Task: estimate the HSE06 result for LiAgHgSnS3Te [P1].
Answer: calculated bandgap energy 1.34 eV

Q: What does PBEsol+DMFT give for a two-dimensional (2D) nanosheet of PdTeI2 [P21/m] (1 layer)?
A: The calculated bandgap energy is 0.38 eV.

Q: What does LDA give for a sheet of SnGeO3 [R-3] (2 layers)?
A: The calculated bandgap energy is 2.45 eV.

Task: estimate the HISS result for the Al4CoIr5(110) surface [P4/mmm] (4.2 Å film).
Answer: calculated bandgap energy 0.00 eV

Q: What does r2SCAN give for MoTi2Ge2 [P4/mbm]?
A: The calculated bandgap energy is 0.00 eV.

Q: What does r²SCAN+D3(BJ) give for Sn2Se3Te [Pmn21] (remark: doubtful: the gap is so narrow that the bands may be crossed or inverted)?
A: The calculated bandgap energy is 0.07 eV.

Task: estimate the HSE06 result for In2Ba3As3P [Cm].
Answer: calculated bandgap energy 0.60 eV

Q: What does HSE06 give for the (111) surface of Zr2Ir6B [Fm-3m] (9.3 Å film)?
A: The calculated bandgap energy is 0.00 eV.